With LDA, we obtain for the point defect P_Se in Ag2CdSnSe4 (I-42m, No. 121) (1 in 20) (remark: doubtful: the moment doesn't fit the electron count, so bands are partly filled on this k-mesh) a M_tot per cell of 0.791 Bohr magnetons and a maximum site-projected spin moment of 0.256 Bohr magnetons.
With OFR2, we obtain for Ba2MgSn2 (C2/m, No. 12) (remark: doubtful: it includes the strain energy of another functional's geometry) an E_f of -0.69 eV atom⁻¹.
With SCAN+rVV10, we obtain for a neutral Ga vacancy (site 2 of 3) in Ga2AlP3 (P-4m2) (48-atom cell, from the pure elements) (remark: doubtful: it includes the strain energy of another functional's geometry) an energy of formation of 4.76 eV.
With r2SCAN, we obtain for RhPtPd4(001) surface (C2/m, No. 12) (8.4 Å film) an average nearest-neighbor distance ⟨dNN⟩ of 2.693 angstrom, a film thickness (nucleus to nucleus) of 6.604 angstrom and a shortest nearest-neighbor distance of 2.673 angstrom.
With r2SCAN, we obtain for Ag4Cu3(101) surface (I4/mmm, No. 139) (8.4 Å film) a workfunction of 4.23 eV.
With HISS, we obtain for In3NPSb (Cm, No. 8) an electronic DOS in a window of about ±0.4 eV centered on the Fermi energy of 0.086 states/eV per atom.
With r2SCAN+D3(BJ), we obtain for V3TeSe (Cmcm, No. 63) a V/N of 17.9 A^3/atom.
Calculations on Mo2P3 (C2/m, No. 12) with PET-OMat-S (machine-learned potential) yield a V/N of 15.7 A^3/atom.
Calculations on the point defect Li_Pt in Pt2Al3 (P-3m1, No. 164) (1 in 12) with PBEsol yield an electronic DOS in a window of about ±0.4 eV centered on the Fermi energy of 0.206 states/eV per atom.
With MACE-MPA-0 (machine-learned potential), we obtain for TaNb3Mn2Ru6 (I4mm) an E_f of -0.21 eV atom⁻¹.
Calculations on Mo3S2Se4 (Cm, No. 8) with rVV10 yield an E_f of -0.72 eV atom⁻¹.
Calculations on the (100) surface of SrCuIn3 (I4mm) (9.0 Å film) with HSE06 (remark: doubtful: it includes the strain energy of another functional's geometry) yield a surface energy γ of 0.73 J m⁻².
With HSE12s, we obtain for the point defect Ni_Li in a sheet of LiH2N (12.5% Ni) a M_tot per cell of 1 Bohr magnetons and a maximum site-projected spin moment of 0.955 Bohr magnetons.
With HSE12s, we obtain for Ta4InC2As (P-6m2) an electronic DOS in a window of about ±0.4 eV centered on the Fermi energy of 0.324 states/eV per atom.
With LDA, we obtain for Mg4In3(0001) surface (P63/m, No. 176) (10.6 Å film) (remark: doubtful: it includes the strain energy of another functional's geometry) a surface energy γ of 0.56 J m⁻².
Calculations on Cd substituting for In in In2MnZr2S6 (C2/m) (1 in 6) with r2SCAN+rVV10 (remark: not the ground state) yield a M_tot per cell of 14.07 Bohr magnetons and a maximum site-projected spin moment of 4.424 Bohr magnetons.